DFT results

Within r2SCAN with semicore states, a Zn atom (bonded to 4 O at 1.89 to 2.11 Å) in low-density a-InGaZnO4 model with ρ = 4.75 g·cm⁻³ (quenched structure 4, no defects) (remark: such values missed their lab check; a learned potential made the glass) is found to have a ⁶⁷Zn quadrupolar coupling constant C_Q of -31.5 MHz.
Within HSE06 on r2SCAN geometries, a Zn atom (bonded to 4 O; 2.66 Å from the defect) at interstitial H (charge -1; as a hydroxyl; nearest metals Zn at 2.7 Å, Ga at 2.7 Å, Zn at 2.7 Å, In at 2.8 Å and In at 3.0 Å) in amorphous multicomponent oxide with In, Ga and Zn cations in a mole ratio of 4:2:3 (remark: such values missed their lab check; a learned potential made the glass; metals trap two of the electrons, and in HSE06 such forms are almost never as stable as charge +1; includes a lasting rearrangement of the glass) is found to have a ⁶⁷Zn quadrupolar coupling constant C_Q of 26.0 MHz.
Within HSE06 on r2SCAN geometries, a Zn atom (bonded to 5 O; 2.40 Å from the defect) at interstitial H (charge -1; as a hydroxyl; nearest metals Zn at 2.4 Å, Zn at 2.4 Å, Zn at 2.6 Å, Zn at 2.7 Å and In at 2.7 Å) in amorphous multicomponent oxide with In, Ga and Zn cations in a mole ratio of 1:3:6 (remark: such values missed their lab check; a learned potential made the glass; it may ionize in a larger cell; metals trap two of the electrons, and in HSE06 such forms are almost never as stable as charge +1) is found to have a ⁶⁷Zn quadrupolar coupling constant C_Q of 21.8 MHz.
Within r2SCAN meta-GGA, a Zn atom (bonded to 4 O; 2.47 Å from the defect) at an O vacancy holding two H (charge +2; as one H on metal and a hydroxyl; the missing O was bonded to 1 In and 3 Zn; nearest metals Zn at 2.0 Å, Zn at 2.0 Å, In at 2.1 Å, Zn at 2.4 Å and Zn at 3.6 Å) in amorphous In-Ga-Zn oxide (In:Ga:Zn = 1:1:2) (remark: such values missed their lab check; a learned potential made the glass) is found to have a ⁶⁷Zn quadrupolar coupling constant C_Q of -10.9 MHz and an asymmetry η_Q of the quadrupole coupling tensor of 0.43.
Within HSE06 on r2SCAN geometries, a Zn atom (bonded to 5 O; 3.27 Å from the defect) at an O vacancy (charge 0; the missing O was bonded to 2 In and 2 Zn; nearest metals In at 1.7 Å, Zn at 2.3 Å, In at 2.5 Å, Zn at 2.6 Å and Zn at 3.1 Å) in indium zinc oxide (amorphous, 1 In per 3 Zn) (remark: such values missed their lab check; a learned potential made the glass; it may ionize in a larger cell; includes a lasting rearrangement of the glass) is found to have a ⁶⁷Zn quadrupolar coupling constant C_Q of 23.9 MHz.
A Zn atom (bonded to 5 O at 1.92 to 2.28 Å) in amorphous multicomponent oxide with In, Ga and Zn cations in a mole ratio of 4:1:1 (quenched structure 4, no defects) was studied in HSE06 on r2SCAN geometries (remark: such values missed their lab check; a learned potential made the glass), where its ⁶⁷Zn quadrupolar coupling constant C_Q equals -26.3 MHz.
A Zn atom (bonded to 4 O at 1.90 to 2.06 Å) in amorphous multicomponent oxide with In, Ga and Zn cations in a mole ratio of 1:1:4 (quenched structure 3, no defects) was studied in LAK on r2SCAN geometries (remark: such values missed their lab check; a learned potential made the glass; the sign means little, as η is near 1), where its ⁶⁷Zn quadrupolar coupling constant C_Q equals -14.7 MHz.
Within HSE06 on r2SCAN geometries, a Zn atom (bonded to 4 O; 3.73 Å from the defect) at an O vacancy (charge +2; the missing O was bonded to 4 Zn; nearest metals Zn at 2.1 Å, Zn at 2.5 Å, Zn at 2.6 Å, Zn at 2.7 Å and Zn at 3.7 Å) in indium zinc oxide (amorphous, 1 In per 5 Zn) (remark: such values missed their lab check; a learned potential made the glass; includes a lasting rearrangement of the glass) is found to have a ⁶⁷Zn quadrupolar coupling constant C_Q of 22.4 MHz.
A Zn atom (bonded to 4 O at 1.93 to 2.07 Å) in amorphous multicomponent oxide with In, Ga and Zn cations in a mole ratio of 2:1:1 (quenched structure 6, no defects) was studied in r2SCAN with semicore states (remark: such values missed their lab check; a learned potential made the glass), where its ⁶⁷Zn quadrupolar coupling constant C_Q equals -16.1 MHz.
A Zn atom (bonded to 4 O; 3.29 Å from the defect) at interstitial H (charge -1; as H on metal; nearest metals In at 1.8 Å, In at 2.5 Å, In at 2.9 Å, In at 3.2 Å and Zn at 3.3 Å) in amorphous multicomponent oxide with In, Ga and Zn cations in a mole ratio of 2:1:3 was studied in HSE06 on r2SCAN geometries (remark: such values missed their lab check; a learned potential made the glass; usually not the lowest form at this charge), where its ⁶⁷Zn quadrupolar coupling constant C_Q equals -9.3 MHz.
Within r2SCAN meta-GGA, a Zn atom (bonded to 4 O; 3.71 Å from the defect) at an O vacancy holding one H (charge -1; as H on metal; the missing O was bonded to 3 In and 1 Ga; nearest metals Ga at 1.7 Å, In at 2.4 Å, In at 2.6 Å, In at 2.9 Å and In at 3.4 Å) in amorphous multicomponent oxide with In, Ga and Zn cations in a mole ratio of 3:1:1 (remark: such values missed their lab check; a learned potential made the glass; it may ionize in a larger cell; metals trap two of the electrons, and in HSE06 such forms are almost never as stable as charge +1; includes a lasting rearrangement of the glass) is found to have a ⁶⁷Zn quadrupolar coupling constant C_Q of -26.7 MHz and an asymmetry η_Q of the quadrupole coupling tensor of 0.60.
A Zn atom (bonded to 4 O and 1 H; to 4 O without the defect; 1.77 Å from the defect) at an O vacancy holding one H (charge -1; as H on metal; the missing O was bonded to 2 Ga and 1 Zn; nearest metals Ga at 1.7 Å, Zn at 1.8 Å, Ga at 2.5 Å, Zn at 3.1 Å and Zn at 3.3 Å) in gallium zinc oxide (amorphous, 1 Ga per 5 Zn) was studied in LAK on r2SCAN geometries (remark: such values missed their lab check; a learned potential made the glass; metals trap two of the electrons, and in HSE06 such forms are almost never as stable as charge +1), where its ⁶⁷Zn quadrupolar coupling constant C_Q equals 20.7 MHz.
A Zn atom (bonded to 4 O; 2.63 Å from the defect) at an O vacancy holding two H (charge 0; as two H on metals; the missing O was bonded to 1 Ga and 3 Zn; nearest metals Zn at 1.6 Å, Ga at 1.9 Å, Zn at 1.9 Å, Zn at 3.0 Å and Zn at 3.2 Å) in amorphous Ga-Zn oxide (Ga:Zn = 1:2) was studied in HSE06 on r2SCAN geometries (remark: such values missed their lab check; a learned potential made the glass), where its ⁶⁷Zn quadrupolar coupling constant C_Q equals -28.0 MHz.
A Zn atom (bonded to 4 O at 1.87 to 2.03 Å) in amorphous In-Ga-Zn oxide (In:Ga:Zn = 2:2:1) (defect-free, quenched sample 1) was studied in r2SCAN with semicore states (remark: such values missed their lab check; a learned potential made the glass), where its ⁶⁷Zn quadrupolar coupling constant C_Q equals -29.9 MHz.
A Zn atom (bonded to 3 O and 1 H; to 4 O without the defect; 2.25 Å from the defect) at an O vacancy holding two H (charge 0; as two H on metals; the missing O was bonded to 2 In, 1 Ga and 1 Zn; nearest metals In at 1.8 Å, Ga at 2.1 Å, Zn at 2.4 Å, In at 2.4 Å and In at 3.4 Å) in amorphous multicomponent oxide with In, Ga and Zn cations in a mole ratio of 2:3:1 was studied in HSE06 on r2SCAN geometries (remark: such values missed their lab check; a learned potential made the glass), where its ⁶⁷Zn quadrupolar coupling constant C_Q equals 44.4 MHz.
A Zn atom (bonded to 4 O; 2.60 Å from the defect) at an O vacancy holding one H (charge +1; as H on metal; the missing O was bonded to 2 In and 2 Zn; nearest metals Zn at 1.8 Å, In at 2.1 Å, In at 2.5 Å, Zn at 2.6 Å and In at 3.1 Å) in amorphous multicomponent oxide with In, Ga and Zn cations in a mole ratio of 3:1:2 was studied in HSE06 on r2SCAN geometries (remark: such values missed their lab check; a learned potential made the glass), where its ⁶⁷Zn quadrupolar coupling constant C_Q equals 22.0 MHz.